crystal; symmetry; case; functional; remark; computed band gap Eg [eV]
W2TiMoTe8; P-6m2; -0.75% uniaxial strain along [11-20]; HISS; doubtful; 0.23
tetragonal MgAu2SiSe4; I-42m; -; r²SCAN; -; 0.27
monoclinic La3Y3Bi3Te2Se; Cm; P = 4 GPa; HSE; -; 0.00
AlBAs2; R3m; -3% uniaxial strain along [1-100]; WC; doubtful: the gap is so narrow that the bands may be crossed or inverted; 0.04